We ran r²SCAN on an O atom (bonded to 2 In and 1 Ga; 2.79 Å from the defect) at an O vacancy (charge 0; the missing O was bonded to 1 In and 2 Ga; nearest metals Ga at 1.4 Å, Ga at 1.5 Å, In at 2.3 Å, In at 3.3 Å and In at 3.7 Å) in a-InGaZnO₄ model prepared by cooling at 270 K/ps (remark: not checked against measurements; a learned potential made the glass; includes a lasting rearrangement of the glass; with the core hole its sign may differ) and found that its initial-state O 1s core-level shift (CLS) from the mean O binding energy in the defect-free film is -0.24 eV and its initial-state contribution to the O 1s binding energy shift, referenced to the same atom with no defect present is 0.02 eV.